Crystal; Space group; Theory; Plasma frequency [eV]; Rms Fermi velocity [×10⁵ m/s]; Resistivity times mean free path [×10⁻¹⁶ Ω m²]; Lowest plasma frequency [eV]; Highest plasma frequency [eV]; Resistivity times mean free path along best axis [×10⁻¹⁶ Ω m²]
orthorhombic Sc2AlSi; Amm2, No. 38; r²SCAN; 3.36; 3.81; 17.2; 1.84; 4.62; 9.13